{"formula": "Y6InBiO2", "sg": "Fm-3m", "case": "+0.5% uniaxial strain along [110]", "xc": "HSE06", "D(E) averaged from about 0.2 eV below to about 0.2 eV above E_F [states/eV per atom]": 0.803, "elastic strain energy [meV atom⁻¹]": 0.134, "σ_uniaxial (tensile > 0) [GPa]": 0.334}
{"formula": "TiZr4", "sg": "I4/m", "xc": "PET-OMat-S (machine-learned potential)", "bulk modulus B [GPa]": 85}
{"formula": "Ti₄ZnCoN₂", "sg": "Amm2", "xc": "OFR2", "D(E) averaged from about 0.4 eV below to about 0.4 eV above E_F [states/eV per atom]": 0.628}
{"formula": "Rb2ZrF4Cl2", "sg": "C2/m", "xc": "HSE06", "atomic volume [Å³ per atom]": 23.8}